Calculated properties

[PET-MAD-S 1.6 (machine-learned potential)] La₃YPSbBi₂ in #6: G_H = 29.45 GPa, E_VRH = 73.84 GPa, maximum zone-centre vibrational frequency of the computational cell = 200.5 cm^-1, mixing energy relative to La₄PSbBi₂ and Y₄PSbBi₂ in the P2/m structure = 2.437 meV per atom, Poisson's ratio (Voigt–Reuss–Hill average) = 0.254, isotropic aggregate V_P = 3.610 km/s
[SevenNet-0 (machine-learned potential)] Pb₃SeO₄I₂ in #38: G_H = 11.18 GPa, E_VRH = 29.14 GPa, Poisson's ratio (Voigt–Reuss–Hill average) = 0.304, isotropic aggregate V_P = 2.331 km/s, speed of sound (shear waves, polycrystal) = 1.238 km/s, θ_D from elastic constants = 144.4 K
[PET-OMat-S (machine-learned potential)] Ga₂CrN₃ in #12: G_H = 139.8 GPa, E_VRH = 344.0 GPa, maximum zone-centre vibrational frequency of the computational cell = 599.3 cm^-1, Poisson's ratio (Voigt–Reuss–Hill average) = 0.230, isotropic aggregate V_P = 7.710 km/s, speed of sound (shear waves, polycrystal) = 4.565 km/s
[DFT-PBEsol] ScBiSe in #139: G_H = 27.05 GPa, E_VRH = 71.66 GPa, C11 = 120.1 GPa, C12 = 73.55 GPa, C13 = 25.93 GPa, C33 = 127.2 GPa
[PET-OMat-S (machine-learned potential)] CuBi₂MnO₆ in #12 (remark: not the ground state): G_H = 33.28 GPa, E_VRH = 89.93 GPa, Poisson's ratio (Voigt–Reuss–Hill average) = 0.351, isotropic aggregate V_P = 4.189 km/s, speed of sound (shear waves, polycrystal) = 2.007 km/s, θ_D from elastic constants = 287.9 K
[Stillinger-Weber (force field)] Cd₆S₅Se in #157: G_H = 39.73 GPa, E_VRH = 97.56 GPa, C11 = 114.8 GPa, C12 = 34.44 GPa, C13 = 30.03 GPa, C33 = 119.2 GPa
[DFT (LDA)] Sn2GeSi in P-4m2: G_H = 34.22 GPa, E_VRH = 85.99 GPa, C11 = 109.0 GPa, C12 = 25.01 GPa, C13 = 42.90 GPa, C33 = 90.21 GPa
[PET-OMAD-S (machine-learned potential)] Pd₅Al₃ in #65: G_H = 67.03 GPa, E_VRH = 177.4 GPa, Poisson's ratio (Voigt–Reuss–Hill average) = 0.323, isotropic aggregate V_P = 5.338 km/s, speed of sound (shear waves, polycrystal) = 2.729 km/s, θ_D from elastic constants = 376.4 K
[MACE-MPA-0 (machine-learned potential)] ordered Hg₀.₂₅Zn₀.₇₅O in #115: G_H = 30.43 GPa, E_VRH = 83.87 GPa, C11 = 170.3 GPa, C12 = 61.01 GPa, C13 = 105.5 GPa, C33 = 152.9 GPa
[PET-OMat-S (machine-learned potential)] ordered Al₀.₅Ga₀.₅PTe₃Se in #1: G_H = 8.90 GPa, E_VRH = 21.68 GPa, maximum zone-centre vibrational frequency of the computational cell = 381.7 cm^-1, mixing energy relative to AlPTe₃Se and GaPTe₃Se in the P1 structure = 0.151 meV per atom, Poisson's ratio (Voigt–Reuss–Hill average) = 0.217, isotropic aggregate V_P = 2.324 km/s
[PET-MAD-S 1.6 (machine-learned potential)] Rb₃Sc₃TeSe₅ in #8: G_H = 26.16 GPa, E_VRH = 64.49 GPa, maximum zone-centre vibrational frequency of the computational cell = 274.5 cm^-1, mixing energy relative to RbScTe₂ and RbScSe₂ in the R3̄m structure = 8.959 meV per atom, Poisson's ratio (Voigt–Reuss–Hill average) = 0.233, isotropic aggregate V_P = 4.127 km/s
[SevenNet-l3i5 (machine-learned potential)] Ca₂LaBiO₆ in #148: G_H = 52.01 GPa, E_VRH = 132.8 GPa, C11 = 186.4 GPa, C12 = 82.40 GPa, C13 = 55.54 GPa, C33 = 147.2 GPa
[DFT (LDA)] Cs₃K₂AgSb₂ in #166: G_H = 9.65 GPa, E_VRH = 24.69 GPa, C11 = 36.26 GPa, C12 = 13.09 GPa, C13 = 6.33 GPa
[MACE-MPA-0 (machine-learned potential)] MoNiAs in #189: G_H = 67.34 GPa, E_VRH = 184.9 GPa, C11 = 336.9 GPa, C12 = 198.2 GPa, C13 = 205.4 GPa, C33 = 296.2 GPa
[DFT-PBEsol] CsLiS in P4/nmm: G_H = 15.20 GPa, E_VRH = 37.18 GPa, C11 = 47.42 GPa, C12 = 11.77 GPa, C13 = 15.82 GPa
[CHGNet 0.3.0 (machine-learned potential)] HfNbSi2O7 in C2 (remark: doubtful: it relaxed to a cell whose proportions differ from the given one's by over 8%): G_H = 30.54 GPa, E_VRH = 84.29 GPa, Poisson's ratio (Voigt–Reuss–Hill average) = 0.380, isotropic aggregate V_P = 5.383 km/s, speed of sound (shear waves, polycrystal) = 2.367 km/s, θ_D from elastic constants = 345.8 K